First-principles data

## sinoite (Si2N2O), Cu_Si, charge +1, spin 2, about C1 symmetry, nucleus: Cu with 1 O at 1.78 Å and 3 N at 1.85 to 1.97 Å, part of the defect and with the most spin
r2SCAN on HSE06 geometries results
remark: transition-metal guests' couplings missed their lab check; the orbital term is left out, and may be large
b(⁶³Cu) in A∥ = a + 2b: -26.8 MHz

## diamond cubic Si, Zn_Si–Cu_i pair, charge 0, spin 1/2, about Cs symmetry, nucleus: Cu with 1 Zn at 2.32 Å and 7 Si at 2.52 to 2.89 Å, part of the defect, 2.53 Å from the atom with the most spin
DFT-HSE06 results
remark: transition-metal guests' couplings missed their lab check; the orbital term is left out, and may be large
b(⁶³Cu) in A∥ = a + 2b: -23.7 MHz

## α-quartz SiO2 (P3221), Cu_Si, charge -1, spin 1, about C2 symmetry, nucleus: Cu with 4 O at 1.81 to 1.82 Å, part of the defect and with the most spin
DFT-HSE06 results
remark: transition-metal guests' couplings missed their lab check; the orbital term is left out, and may be large
b(⁶³Cu) in A∥ = a + 2b: 49.4 MHz

## α-Al2O3 (R-3c), Cu on Al's site, charge -1, spin 1/2, about C1 symmetry, nucleus: Cu with 6 O at 1.92 to 2.16 Å, part of the defect and with the most spin
r2SCAN on HSE06 geometries results
remark: transition-metal guests' couplings missed their lab check; the orbital term is left out, and may be large
b(⁶³Cu) in A∥ = a + 2b: 278 MHz

## 4H-SiC (P63mc), Cu_Si, 4H polytype, charge -2, spin 1/2, on the hexagonal site of Si, about Cs symmetry, nucleus: Cu with 4 C at 2.01 to 2.05 Å, part of the defect and with the most spin
r2SCAN on HSE06 geometries results
remark: transition-metal guests' couplings missed their lab check; the orbital term is left out, and may be large
b(⁶³Cu) in A∥ = a + 2b: -135 MHz

## rutile GeO2, Cu_Ge, charge -1, spin 1, about D2h symmetry, nucleus: Cu with 6 O at 1.94 to 1.96 Å, part of the defect and with the most spin
DFT-HSE06 results
remark: transition-metal guests' couplings missed their lab check; the orbital term is left out, and may be large
b(⁶³Cu) in A∥ = a + 2b: -14.9 MHz

## baddeleyite (ZrO2), Cu_Zr, charge -2, spin 1/2, about C1 symmetry, nucleus: Cu with 4 O at 1.91 to 2.10 Å, part of the defect and with the most spin
r2SCAN on HSE06 geometries results
remark: transition-metal guests' couplings missed their lab check; the orbital term is left out, and may be large
b(⁶³Cu) in A∥ = a + 2b: -254 MHz

## monoclinic ZrHfO4 (Pc), Cu_Hf, polar orthorhombic phase, Hf and Zr in alternate (001) planes, charge -2, spin 1/2, about C1 symmetry, nucleus: Cu with 5 O at 1.99 to 2.21 Å, part of the defect and with the most spin
PBEsol on HSE06 geometries results
remark: transition-metal guests' couplings missed their lab check; the orbital term is left out, and may be large
b(⁶³Cu) in A∥ = a + 2b: -230 MHz

## beta-Ga2O3 (C2/m), Cu on Ga's site, charge 0, spin 1, on the Ga site with 6 O at a mean 2.00 Å, about Cs symmetry, nucleus: Cu with 6 O at 1.94 to 2.05 Å, part of the defect and with the most spin
DD-PBE0 on HSE06 geometries results
remark: transition-metal guests' couplings missed their lab check; the orbital term is left out, and may be large
b(⁶³Cu) in A∥ = a + 2b: -14.8 MHz

## anatase (TiO2), Cu_Ti, charge +2, spin 5/2, about Cs symmetry, nucleus: Cu with 6 O at 1.93 to 2.01 Å, part of the defect and with the most spin
DFT-HSE06 results
remark: transition-metal guests' couplings missed their lab check; a lower, rearranged state exists; the orbital term is left out, and may be large
b(⁶³Cu) in A∥ = a + 2b: -2.53 MHz

## monoclinic HfO2 (P21/c), Cu on Hf's site, charge -1, spin 1, about C1 symmetry, nucleus: Cu with 6 O at 1.92 to 2.31 Å, part of the defect and with the most spin
PBEsol on HSE06 geometries results
remark: transition-metal guests' couplings missed their lab check; the ground state is unsure; the orbital term is left out, and may be large
b(⁶³Cu) in A∥ = a + 2b: -12.3 MHz

## B4 ZnO, Cu_Zn–N_O pair, charge +2, spin 1, about Cs symmetry, nucleus: Cu with 2 O at 1.85 Å and 1 N at 1.87 Å, part of the defect, 1.87 Å from the atom with the most spin
DD-PBE0 on HSE06 geometries results
remark: transition-metal guests' couplings missed their lab check; the orbital term is left out, and may be large
b(⁶³Cu) in A∥ = a + 2b: -109 MHz